{"formula": "reaction HF* + O* → OH* + F* on Pt(111)", "xc": "harmonic transition-state theory on optB88-vdW//rev-vdW-DF2", "remark": "the same calculation in rev-vdW-DF2 missed its lab check on barriers", "log10 k_fwd (s⁻¹ per site, unit coverages) at 200 °C": 5.5, "log10 k_fwd (s⁻¹ per site, unit coverages) at 300 °C": 6.5, "log10 k_fwd (s⁻¹ per site, unit coverages) at 400 °C": 7.2}
{"formula": "the fourth intermediate in the aqueous cleavage of the Si-N bond of SiF3-NHSi(NH2)3 (a cluster model of silicon nitride) by HF with H3O⁺", "case": "3 further explicit waters, etchant at 1 mol/L, its parts already together, associative path; at this point: adduct", "xc": "ωB97M-V/SMD//B3LYP-D4", "WBI(Si–N_leaving)": 0.39, "IAO net charge q(Si) of the central atom [e]": 1.97, "leaving-nitrogen IAO charge [e]": -0.96, "Wiberg index of the Si–O bond just formed": 0.52}